- clean iridium (111) surface, ordered monolayer of the thiol C12H10S (R-SH → RS* + ½ H2, R = biphenyl-4-yl), 4.49 molecules/nm², 2 per cell: optB88-vdW on rev-vdW-DF2 geometries (remark: this kind of calculation missed its lab check; such changes were mostly too negative; noisy by about 0.05 eV) change in work function after coating (Δφ) -2.13 eV
- Mo(CO)6 on GaN(0001) terminated by a 3:1 mix of NH2 and NH3 on the top Ga atoms, molecular adsorption, coverage 0.95 nm⁻²: HSE06-D3//r2SCAN+rVV10 (remark: not checked against measurements; the slab has an unscreened polarization field) adsorption energy E_ads (negative = exothermic) -0.50 eV
- lateral Pd diffusion within the coincidence-lattice interface of Ir(111) on Ti-terminated TiN(111), domain-matched at 16:13 surface unit cells, 13.9° twist, TiN carrying strains of 0.8% and 0.8%: r²SCAN (remark: this method missed its lab check; an idealized interface) relative energy of substitutional Pd, referenced to the most stable Pd state there 0.00 eV
- amorphous InGaO_x (In/Ga = 1/2), O atom (bonded to 3 Ga; 2.89 Å from the defect) at an O vacancy (charge +2; the missing O was bonded to 3 Ga; nearest metals Ga at 2.1 Å, Ga at 2.4 Å, Ga at 2.5 Å, In at 3.2 Å and Ga at 3.3 Å): HSE06 on r2SCAN geometries (remark: such values missed their lab check; a learned potential made the glass) oxygen-17 quadrupolar coupling C_Q 6.32 MHz
- Al atom on the Ge dangling-bond site, back-bonded to two Ge and one O, near the GeO2/Ge(001) interface, distance from interface 1 into the Ge: 0.8 Å: HISS (remark: one site in one model; shallow levels aren't counted; the defect moves or rebonds away from this site) thermodynamically stable charge state with the Fermi level at the Ge valence band maximum -1 e, stable charge state with the Fermi level at the conduction band minimum of Ge -2 e
- gaseous MoO2(NH2)(iPr-amd)⁺, doublet, cation of: amido(N,N'-diisopropylacetamidinato)dioxomolybdenum: ωB97X-D3(BJ) largest nitrogen–molybdenum–oxygen bond angle 121 degrees, angle O-Mo-O 112 degrees
- amorphous InGaO_x (In/Ga = 3/1), In atom (bonded to 6 O; 3.29 Å from the defect) at interstitial H (charge -1; as H on metal; nearest metals In at 1.8 Å, Ga at 2.1 Å, In at 2.7 Å, In at 2.9 Å and In at 3.3 Å): LAK on r2SCAN geometries (remark: such values missed their lab check, which had only other elements; a learned potential made the glass; usually not the lowest form at this charge) ¹¹⁵In quadrupole coupling C_Q (eQV_zz/h) -185 MHz
- interstitial H near the SiO2/Si(001) interface, 0.5 Å into the Si from interface 1, bonded to 2 Si at charge +1, bonded to 1 Si at charge -1: r²SCAN (remark: one site in one model; shallow levels aren't counted; its depth differs with its charge) thermodynamically stable charge state with the Fermi level at the Si valence band maximum 1 e, stable charge state with the Fermi level at the conduction band minimum of Si -1 e
- the reaction Si2Cl6* → SiCl2SiCl3* + Cl* on Co/Si-terminated CoSi(100) precovered with 13.7 Si per nm², 1.17 nm² cell: optB88-vdW//rev-vdW-DF2 (remark: the same calculation in rev-vdW-DF2 missed its lab check on clean surfaces' barriers) energy barrier for the surface reaction from the adsorbed initial state 0.43 eV, transition-state energy relative to the gas-phase reactant -0.36 eV
- monoclinic BiSbTe3 (P2/m), beryllium-for-bismuth substitution, ordered alloy: HSE06 + a hydrogenic model with r2SCAN's band mass (remark: an unsure finite-size correction; spin-orbit coupling matters here, and is left out; this method missed its lab check) (0/-) CTL above the VBM 0.00 eV, (0/-) CTL below the CBM 0.63 eV
- cubic diamond (carbon), pair made of magnesium on a lattice site and oxygen on a lattice site, charge +2, spin 1, about C3v symmetry, nucleus: C with 4 C at 1.53 to 1.54 Å, 3.71 Å from the atom with the most spin, mean of 6 alike: DD-PBE0 on HSE06 geometries ¹³C Fermi contact term a 2.35 MHz, axial component b of the carbon-13 hyperfine tensor (A∥ = a + 2b) 0.84 MHz, net unpaired spin inside the atomic Voronoi polyhedron 0.010 electrons
- In diffusing along the (11-21)[1-100] STGB of hcp Ru: RPBE (remark: the same calculation in r2SCAN missed its lab check) migration energy of the In–vacancy pair on Ru sites along [1-100] 1.76 eV, migration energy of the In–vacancy pair on Ru sites along [11-2-6] 1.78 eV
- gas-phase reaction between Ti(CH3)Cl3 and SiH3 yielding Ti(CH3)Cl2 and SiH3Cl by abstraction: transition-state theory with Eckart tunneling on ωB97M-V//ωB97X-D3(BJ) (remark: not checked against measurements; overstated, as the saddle lies below the reactants) base-10 logarithm of the high-pressure-limit probability of reaction per collision at 100 °C -4.0, base-10 logarithm of the high-pressure-limit probability of reaction per collision at 200 °C -4.1, base-10 logarithm of the high-pressure-limit probability of reaction per collision at 300 °C -4.2, base-10 logarithm of the high-pressure-limit probability of reaction per collision at 400 °C -4.2
- β-Ga2O3(010) fluorinated with 2.9 terminal F and 8.7 bridging F per nm², surface Ga atom (bonded to 3 F and 3 O; 1.5 Å below the adsorbate-free surface's top heavy atom) beside reacted HfCl4 (split into Cl3Hf (on F and Ga) and Cl (on Ga)), 0.73 nm⁻² coverage: r2SCAN+rVV10 (remark: the surface is metastable, as it has a lower form; other products may be lower) smallest bond length d(Ga–F) 1.76 Å, longest Ga–F bond length 2.00 Å, smallest bond length d(Ga–O) 1.89 Å, longest Ga–O bond length 2.14 Å
- N-covered Ag(111) at a coverage of 1.2 N atoms/nm², starting from the clean surface, reaction N(g) → N(surface), 0.86 nm² surface cell: r2SCAN+rVV10 (remark: this method missed its lab check) mean differential reaction energy over the range from zero to this coverage -1.91 eV
- gas-phase dissociation SeCl(NEt2)⁺ → SeCl⁺ + NEt2: ωB97M-V//ωB97X-D3(BJ) (remark: not checked against measurements; the ion is at best metastable) ΔE_diss(0 K) 3.65 eV